Computed values

DFT-PBE gives CrMoC2 [R-3m] (+2% biaxial strain in the (0001) plane) a DOS near EF (about ±0.2 eV) of 0.494 states/eV per atom, an average Fermi velocity of 3.831 10⁵ m/s, a spin polarization around the Fermi energy of 19.50 %, a maximum site-projected spin moment of 1.885 μ_B, a strain energy Es of 11.43 meV per atom and an average in-plane normal stress (+ tensile, − compressive) of 9.491 GPa.
DFT (LDA) gives ordered W0.25Mo0.75Te2 [Pmm2] a calculated energy band gap of 0.72 eV.